{"formula": "rhombohedral perovskite lanthanum aluminate", "case": "substitutional hafnium impurity at the aluminum site paired with a substitutional strontium impurity at the lanthanum site (Hf_Al–Sr_La), most stable configuration of each charge state", "xc": "HSEsol", "remark": "rough, as the host's stress is far from linear; one charge would lose its carrier to a band; not checked against measurements", "linear pressure coefficient of ε(+2/+1) − E_VBM [meV/GPa]": -6, "d[EC − ε(+2/+1)]/dP [meV/GPa]": -5}
{"formula": "alpha-quartz SiO2", "sg": "P3221", "case": "Hf on Si's site next to interstitial O, in its lowest form at each charge", "xc": "HSE06 hybrid DFT", "remark": "depends on the cell's size; not checked against measurements", "linear pressure coefficient of ε(-1/-2) − E_VBM [meV/GPa]": 91, "d[EC − ε(-1/-2)]/dP [meV/GPa]": 14}